Calculated properties

Si(001) 2×1 surface without co-adsorbates, reaction SiH2Cl* → SiHCl* + H* (decomposition of an adsorbed fragment; the group's H moves to a surface Si atom that is three or more bonds from its site, and its Si atom bonds to a surface Si atom that is two bonds from its site) at the two atoms of one dimer (Si-SiH2Cl and Si-Cl), 2.36 nm² cell; r2SCAN+rVV10 (remark: a bare dimer is flat rather than buckled in some state); zero-point energy correction to the activation energy: -0.10 eV; ΔZPE of reaction: 0.01 eV